{"compound": "Ga4InP5", "space_group": "No. 44", "method": "DFT (PBEsol)", "bulk modulus [GPa]": 80}
{"compound": "Al2NiRh", "space_group": "No. 123", "method": "SevenNet-l3i5 (machine-learned potential)", "bulk modulus [GPa]": 177}
{"compound": "InSnSb2", "space_group": "R-3m", "method": "hybrid DFT (HSE06)", "bulk modulus [GPa]": 58}
{"compound": "ZnK4Sb2", "space_group": "No. 166", "method": "PET-OMAD-S (machine-learned potential)", "bulk modulus [GPa]": 13}
{"compound": "Cd4CsAs3", "space_group": "No. 123", "method": "DFT (PBEsol)", "bulk modulus [GPa]": 30}
{"compound": "ZnBa3O", "space_group": "No. 221", "method": "DFT (PBEsol)", "bulk modulus [GPa]": 33}
{"compound": "LaSi2TaO8", "space_group": "No. 119", "method": "DFT (PBEsol)", "bulk modulus [GPa]": 194}
{"compound": "Mg3PdAl3Ge2", "space_group": "P-62m", "method": "DFT (PBEsol)", "bulk modulus [GPa]": 81}
{"compound": "Sc2GeSb", "space_group": "R-3m", "method": "MACE-MPA-0 (machine-learned potential)", "bulk modulus [GPa]": 64}
{"compound": "Zn2Mg2STe3", "space_group": "No. 6", "method": "PET-OMat-S (machine-learned potential)", "bulk modulus [GPa]": 40}
{"compound": "LiAgPb2Cl6", "space_group": "R3", "method": "DFT (PBEsol)", "bulk modulus [GPa]": 26}
{"compound": "MgSi4", "space_group": "No. 87", "method": "DFT (PBEsol)", "bulk modulus [GPa]": 82}
{"compound": "PtPd2K2Te4", "space_group": "No. 12", "method": "DFT (PBEsol)", "bulk modulus [GPa]": 18}
{"compound": "Sn2Au2Ni", "space_group": "No. 187", "method": "PET-OMat-S (machine-learned potential)", "bulk modulus [GPa]": 91}
{"compound": "Sc3Y2N5", "space_group": "No. 12", "method": "PET-MAD-S 1.6 (machine-learned potential)", "bulk modulus [GPa]": 163}
{"compound": "Pt2NbMg", "space_group": "No. 123", "method": "hybrid DFT (HSE06)", "bulk modulus [GPa]": 176}
{"compound": "PdTl2ClBr3", "space_group": "No. 38", "method": "DFT (PBEsol)", "bulk modulus [GPa]": 16}
{"compound": "SnCuNi2", "space_group": "No. 139", "method": "DFT (PBEsol)", "bulk modulus [GPa]": 174}
{"compound": "LaZn3Ca2", "space_group": "No. 123", "method": "SevenNet-0 (machine-learned potential)", "bulk modulus [GPa]": 39}
{"compound": "NaCl-type lanthanum monophosphide", "observed": "bulk modulus = 67 GPa", "method": "DFT (r2SCAN)", "bulk modulus [GPa]": 76}
{"compound": "Ge3SSe5", "space_group": "No. 156", "method": "rVV10", "bulk modulus [GPa]": 37}
{"compound": "ZrSi5N8", "space_group": "No. 216", "method": "PBE0", "bulk modulus [GPa]": 290}
{"compound": "CsLi2Sb", "space_group": "Pmmn", "method": "DFT (PBEsol)", "bulk modulus [GPa]": 17}
{"compound": "Ni2AgZn", "space_group": "P4/mmm", "method": "HSE03", "bulk modulus [GPa]": 138}